With PBEsol ΔSCF on HSE06 geometries, we obtain for an As atom (bonded to 2 Al at 2.48 Å and 2 In at 2.62 Å; 2.2 Å into the In0.5Al0.5As from the interface) in a stack of fully strained In0.5Al0.5As epilayer on In0.5Ga0.5As(001) (remark: atoms' shifts narrowly missed their lab check; one small model of the interface; the alloy is an ordered stand-in; includes this model's interface dipole) a core-level shift (CLS) of As 3d from its mean binding energy at interior sites of the In0.5Ga0.5As of -0.05 eV, a ΔEB(As 3d, initial state) relative to the In0.5Ga0.5As interior mean of -0.17 eV and a final-state term of ΔEB(As 3d) relative to the mean line in the In0.5Ga0.5As interior of 0.12 eV.
With r2SCAN ΔSCF, we obtain for the complex formed by As substituting for Si and an O interstitial in 4H-SiC (space group P63mc) (4H polytype, charge -1, on the Si site with 4 C at 1.88 to 1.89 Å, atom: As with 4 C at 1.94 Å, part of the defect) (remark: such values missed their lab check) an As 3d XPS chemical shift vs. As on the Si site (q = +1) of -0.82 eV, an As 3d BE shift due to initial-state effects, relative to the As-on-Si defect at q = +1 of -0.79 eV and an As 3d XPS shift due to final-state effects (referenced to arsenic substituting for silicon in the +1 charge state) of -0.03 eV.
With HSE06 ΔSCF on r2SCAN geometries, we obtain for Sn substituting for As in ZB GaAs (charge -1, atom: As with 4 Ga at 2.43 to 2.46 Å, 4.1 Å from the defect) (remark: such values missed their lab check; one k-point can split like atoms by about 0.3 eV) an As 3d core-level shift (CLS) referenced to the ideal bulk crystal of -0.28 eV.
With HSE06 ΔSCF, we obtain for an As atom (bonded to 4 Al at 2.46 Å; 7.8 Å into the AlAs from the interface) in a stack of pseudomorphic AlAs on GaAs(001) (remark: atoms' shifts narrowly missed their lab check; one small model of the interface; includes this model's interface dipole) a core-level shift (CLS) of As 3d from its mean binding energy at interior sites of the GaAs of -0.09 eV.
With HSE06 ΔSCF on r2SCAN geometries, we obtain for the complex formed by substitutional As and substitutional P in diamond-cubic Ge (at the measured lattice, charge 0, atom: As with 3 Ge at 2.47 Å, part of the defect) (remark: such values missed their lab check; one k-point can split like atoms by about 0.3 eV) an As 3d XPS chemical shift vs. As on the Ge site (q = +1) of -0.99 eV.
With PBEsol ΔSCF on r2SCAN geometries, we obtain for Si on Ga's site next to interstitial H in CuAu-I ordered InGaAs2 (space group P-4m2) (In and Ga in alternate (001) planes (the real alloy is mostly random), charge 0, atom: As with 1 Ga at 2.47 Å, 2 In at 2.62 Å and 1 Si at 2.95 Å, 2.9 Å from the defect) (remark: such values missed their lab check; one k-point can split like atoms by about 0.3 eV) an As 3d core-level shift (CLS) referenced to the ideal bulk crystal of -0.30 eV.
Calculations on C substituting for As in zincblende AlAs (charge -1, atom: As with 4 Al at 2.45 to 2.53 Å, 3.9 Å from the defect) with r2SCAN ΔSCF (remark: such values missed their lab check) yield an As 3d core-level shift (CLS) referenced to the ideal bulk crystal of -0.36 eV, an initial-state term of ΔEB(As 3d) (defective minus perfect crystal) of -0.34 eV and a final-state contribution to the As 3d core-level shift relative to the perfect crystal of -0.02 eV.
Calculations on an As atom (bonded to 1 Al at 2.42 Å, 1 As at 2.52 Å, 1 Ga at 2.64 Å and 1 In at 2.66 Å; 1.3 Å into the In0.5Ga0.5As from the interface) in a stack of As-terminated In0.5Ga0.5As(001) capped with Al2O3 with PBEsol ΔSCF on HSE06 geometries (remark: atoms' shifts narrowly missed their lab check; one small model of the interface; the alloy is an ordered stand-in) yield a core-level shift (CLS) of As 3d from its mean binding energy at interior sites of the In0.5Ga0.5As of 0.03 eV, a ΔEB(As 3d, initial state) relative to the In0.5Ga0.5As interior mean of -0.04 eV and a final-state term of ΔEB(As 3d) relative to the mean line in the In0.5Ga0.5As interior of 0.07 eV.
Calculations on an As atom (bonded to 3 Ga at 2.42 to 2.49 Å and 2 Hf at 2.85 Å; 1.3 Å into the GaAs from the interface) in a stack of (110) GaAs capped with HfO2 with HSE06 ΔSCF (remark: atoms' shifts narrowly missed their lab check; one small model of the interface) yield a core-level shift (CLS) of As 3d from its mean binding energy at interior sites of the GaAs of -0.08 eV.
Calculations on As on Si's site next to B on Si's site in alpha-quartz SiO2 (space group P3221) (charge 0, atom: As with 4 O at 1.64 to 1.71 Å, part of the defect) with r2SCAN ΔSCF (remark: such values missed their lab check) yield an As 3d XPS chemical shift vs. As on the Si site (q = +1) of -1.54 eV, an As 3d BE shift due to initial-state effects, relative to the As-on-Si defect at q = +1 of -1.52 eV and an As 3d XPS shift due to final-state effects (referenced to arsenic substituting for silicon in the +1 charge state) of -0.02 eV.
With r2SCAN ΔSCF on HSE06 geometries, we obtain for the mean line of the regular As atoms inside the Al0.25Ga0.75As in a stack of pseudomorphic Al0.25Ga0.75As on GaAs(001) (remark: one small model of the interface; the alloy is an ordered stand-in; includes this model's interface dipole) a core-level shift (CLS) of As 3d from its mean binding energy at interior sites of the GaAs of -0.04 eV.
With HSE06 ΔSCF on r2SCAN geometries, we obtain for As substituting for O in β-Ga2O3 (charge -1, on the O site with 3 Ga at 1.84 to 1.94 Å, atom: As with 5 Ga at 2.25 to 2.73 Å and 4 O at 2.82 to 2.85 Å, part of the defect) (remark: such values missed their lab check) an As 3d XPS chemical shift vs. As on the Ga site (q = +2) of -6.88 eV.
Calculations on As on O's site in wurtzite ZnO (space group P63mc) (charge -1, atom: As with 4 Zn at 2.28 to 2.29 Å, part of the defect) with PBEsol ΔSCF on r2SCAN geometries (remark: such values missed their lab check) yield an As 3d XPS chemical shift vs. As on the Zn site (q = +3) of -6.91 eV.
Calculations on the complex formed by As substituting for N and As substituting for N in wurtzite GaN (space group P63mc) (charge +2, atom: As with 4 Ga at 2.31 to 2.49 Å and 1 As at 2.55 Å, part of the defect) with r2SCAN ΔSCF (remark: such values missed their lab check; less sure, as charge may have moved towards the hole) yield an As 3d XPS chemical shift vs. As on the Ga site (q = +2) of -3.18 eV and an As 3d XPS shift due to final-state effects (referenced to arsenic substituting for gallium in the +2 charge state) of -0.27 eV.
With r2SCAN ΔSCF, we obtain for As substituting for Al in corundum (Al2O3) (charge 0, atom: As with 6 O at 2.03 to 2.14 Å, part of the defect) (remark: such values missed their lab check) an As 3d XPS chemical shift vs. As on the Al site (q = +2) of -2.76 eV, an As 3d BE shift due to initial-state effects, relative to the As-on-Al defect at q = +2 of -3.22 eV and an As 3d XPS shift due to final-state effects (referenced to arsenic substituting for aluminum in the +2 charge state) of 0.46 eV.
With r2SCAN ΔSCF, we obtain for the complex formed by substitutional As and interstitial Si in diamond cubic Si (charge +1, atom: As with 5 Si at 2.36 to 3.00 Å, part of the defect) (remark: such values missed their lab check; one k-point can split like atoms by about 0.3 eV) an As 3d XPS chemical shift vs. As on the Si site (q = +1) of -0.61 eV, an As 3d BE shift due to initial-state effects, relative to the As-on-Si defect at q = +1 of -0.41 eV and an As 3d XPS shift due to final-state effects (referenced to arsenic substituting for silicon in the +1 charge state) of -0.20 eV.